With r²SCAN, we obtain for the (100) surface plane of Ba4AsBr5 (Immm) (film 4.9 angstroms in thickness) a surface energy of 0.35 J/m².
With OFR2, we obtain for a vanadium-for-germanium substitution in Hf3Ge2 (P4/mbm) (1 in every 12 substituted) a density of states within about 0.4 eV of the Fermi level of 0.660 states/eV per atom.
With r²SCAN, we obtain for a Ge_{N}^{0} center (site 2 of 2) in Zr8Ge2C3N3 (P-3m1) (pure-element reservoirs, 48-atom supercell) a formation energy of 4.60 eV.
Calculations on a Cu_{Al} center in Ni5Al2Ge (C2/m) (1 in every 8 substituted) with HLE17 (remark: doubtful: the average over energy may be far from the value at the Fermi level itself, and can even change the other way) yield a density of states within about 0.4 eV of the Fermi level of 0.496 states/eV per atom.
Calculations on Ti2TaNb3Mo10 (Pmmm) with GGA-PBEsol yield a volume of 15.8 Å³ per atom.
With HSE, we obtain for a (110) surface slab of CaZnIn4 (thickness: approx. 13 Å, indexing: ordered cell, substitution: Mg for outermost Ca) a calculated band gap of 0.00 eV.
With r²SCAN, we obtain for a Nb_{Zr} center in Zr2Rh2Ag (P4/mbm) (1 in every 12 substituted) a lattice constant a of 7.531 Å, a lattice constant c of 3.178 Å, a mean distance from the doped site to its 6 nearest neighbours of 2.663 Å and a change in volume per atom of -0.668 %.
Calculations on YAl2In3Te6 (C2/m) with r²SCAN yield a volume of 30.8 Å³ per atom.